Task: estimate the DFT-PBEsol result for diffusion of the pair of substitutional S and a vacancy on Si sites along the Σ11 (113)[1-10] symmetric tilt grain boundary in fluorite NiSi2 (remark: not checked against measurements).
Answer: segregation energy from the same defect in bulk NiSi2 (negative if bound) -1.21 eV

Task: estimate the RPBE result for diffusion of the interstitial H along the coincidence interface of Si-terminated NiSi2(111) with N-terminated TiN(111) (domain-matched at 7:12 surface unit cells, 10.9° twist, TiN carrying strains of -2.8% and -2.8%) (remark: the same calculation in r2SCAN missed its lab check; an idealized interface).
Answer: segregation energy from the same defect in bulk NiSi2 (negative if bound) -1.62 eV